| formula | space group | system | theory | remark | result |
|---|---|---|---|---|---|
| rhombohedral BaSc2TiO6 | R32 | under 2.5 GPa pressure | GGA-PBE | - | change in cell volume -2.391 % |
| monoclinic AlZrTaC3 | C2/m | - | PW91 | - | ΔHf -0.4 eV per atom |
| CoPtNi2Si4 | Pm | +1.2% biaxial strain in the (001) plane | rSCAN | - | mean density of states in a window of roughly ±0.2 eV centred on EF 0.271 states/eV per atom |
| tetragonal BaLi2SnSe4 | P-421m | - | GGA-PBE | - | average volume per atom 31 A^3/atom |
| tetragonal CsBr2F | P4/mmm | - | WC | - | ΔHf -1.6 eV per atom |
| tetragonal FeSi2 | P4/mmm | - | GGA-PBE | - | mean density of states in a window of roughly ±0.2 eV centred on EF 0.376 states/eV per atom; average vF 2.301 10⁵ m/s |
| CdSnO2 | P21/m | at 2 GPa | r²SCAN | - | CBM effective mass 0.38 m₀ |
| cubic Cu4Mg4AsP3 | P-43m | - | GGA-PBE | - | ΔHf -0.4 eV per atom |
| monoclinic MgZnSi2N4 | P21 | -4.5% strain along [001], no Poisson relaxation | GGA-PBE | - | computed bandgap energy 3.9 eV |
| orthorhombic Mg3SSeTe | Imm2 | - | PET-OMat-S (machine-learned potential) | - | ΔHf -1.2 eV per atom |
| orthorhombic Ba3Ti2ZrO9 | Cmmm | -0.8% isotropic strain within the (001) plane | r²SCAN | - | CBM effective mass 0.69 m₀ |
| orthorhombic Sr2OBr2 | Cmmm | constrained to the Sr2OCl2 lattice | r²SCAN | - | average nearest-neighbor distance ⟨dNN⟩ 2.687 angstrom; average nearest-neighbor distance at the 12-coordinate Br site 3.329 angstrom |
| orthorhombic perovskite SrHfO3 | Pnma | - | GGA-PBE | - | average volume per atom 14 A^3/atom |
| monoclinic Ga8Se5S3 | Cm | - | PBE+D3(BJ) | - | ΔHf -0.6 eV per atom |
| tetragonal Ca2ScTaO6 | P4/mmm | - | GGA-PBEsol | doubtful | CBM effective mass 0.42 m₀ |
| orthorhombic HfTi2Ta3N6 | Pmm2 | under uniaxial strain of +0.75% in the [001] direction | r²SCAN | - | mean density of states in a window of roughly ±0.4 eV centred on EF 0.385 states/eV per atom; E_strain 0.709 meV/atom; uniaxial stress (+ tensile, − compressive) 2.478 GPa |